When ordered Cd0.25Zn0.75Se0.5S0.25Te0.25 (space group Cm) is calculated with HSE, the calculated band-gap energy is 1.2 eV.

When Ba2N2F (space group C2/c) (+2% biaxial strain in the (001) plane) is calculated with HSE (remark: doubtful: a missing or small moment may come from starting with too little spin, or none), the density of states within about 0.2 eV of the Fermi energy is 0.151 states/eV per atom.

We ran LDA (VWN) on VIrPb (space group F-43m) and found that its electron effective mass m* is 0.38 mₑ.

When RbAcTe2 (space group P6_3/mmc) (with the lattice vectors of CsAcTe2) is calculated with r²SCAN, the static dielectric constant is 12.

When Cs2HfCl4Br2 (space group C2/m) (+2% (100) biaxial strain) is calculated with HSE, the calculated min. direct gap is 5.009 eV.

When Ga2AlN3 (space group I-4m2) (-2.25% (110) biaxial strain) is calculated with GGA-PBEsol, the average volume per atom is 11 Å³ per atom.

We ran PET-OMAD-S (machine-learned potential) on CaPtAl (space group P-62m) and found that its E_f is -0.9 eV/atom.

We ran GGA-PBEsol on D022 MoNi3 and found that its density of states within about 0.2 eV of the Fermi energy is 0.754 states/eV per atom, its Fermi velocity averaged over the Fermi surface is 3.109 10⁵ m/s, its shear modulus (VRH average) is 108.3 GPa, its Young's modulus (Voigt–Reuss–Hill average) is 285.3 GPa, its elastic modulus C11 is 352.4 GPa and its elastic modulus C12 is 227.1 GPa.